Calculated properties

[PBEsol+DMFT] Nb2WCN2 (space group P-6m2): maximum dynamically screened moment of a d shell in the paramagnetic state = 0.088 Bohr magnetons, max. d-shell μ_inst = 1.624 Bohr magnetons
[PBEsol+DMFT] Sc2ZrCo3 (space group P4/mmm, No. 123): maximum dynamically screened moment of a d shell in the paramagnetic state = 0.370 Bohr magnetons, max. d-shell μ_inst = 1.468 Bohr magnetons, quasiparticle mass enhancement 1/Z = 1.661
[PBEsol+DMFT] Mn4GeS8, (001) film, about 14 Å thick (on the ordered crystal's own axes), with Se for the outermost S: maximum dynamically screened moment of a d shell in the paramagnetic state = 1.896 Bohr magnetons, max. d-shell μ_inst = 2.591 Bohr magnetons
[PBEsol+DMFT] (001)-oriented GdRuO4 surface (space group P21/c, No. 14), 7.2 Å thin film (remark: not the ground state): maximum dynamically screened moment of a d shell in the paramagnetic state = 0.845 Bohr magnetons, max. d-shell μ_inst = 1.900 Bohr magnetons